Within MACE-MPA-0+D3(BJ) (machine-learned potential), Al2In3SbAs4 (space group Cm, no. 8) is found to have a volume of 27 Å³/atom.